| Compound | Symmetry | Functional | Remark | Energy of formation [eV per atom] |
|---|---|---|---|---|
| Pt2AuCu | R-3m | DFT-HSE06 | doubtful: it includes the strain energy of another functional's geometry | -0.11 |
| Y6BS5 | C2/m | DFT-PBEsol | - | -1.91 |
| Au7Cu2 | P-62m | DFT-HSE06 | doubtful: it includes the strain energy of another functional's geometry | 0.00 |
| CaCoNiSi2 | I-4m2 | DFT-HSE06 | doubtful: it includes the strain energy of another functional's geometry | -0.47 |
| YHOSe | P2_1/m | DFT-PBEsol | - | -2.03 |
| ordered Cd0.8Hg0.2S0.2Se0.8 | Imm2 | DFT-r2SCAN | - | -0.66 |
| TaW | P-1 | DFT-r2SCAN | - | -0.07 |
| Ba2C2Br | C2/c | vdW-DF-cx | - | -0.91 |
| PbSe2 | I4/mcm | MACE-MPA-0 (machine-learned potential) | - | -0.34 |
| Zr5Ni3 | P-4m2 | DFT-PBEsol | - | -0.12 |
| ordered Hf0.5Zr2.5GaO | Amm2 | DFT-r2SCAN | - | -1.49 |
| SrCrMn2F8 | Cmmm | DFT-HSE06 | not the ground state | -3.12 |
| Li11MgNi4Ag2 | Cm | DFT-PBEsol | - | 0.07 |
| AuSn4Sb2 | C2/m | OFR2 | doubtful: it includes the strain energy of another functional's geometry | 0.03 |
| Zr2WSi2 | P4/mbm | DFT-r2SCAN | - | -0.78 |
| Rb2LiMnH6 | P-3m1 | MACE-MPA-0 (machine-learned potential) | - | -0.27 |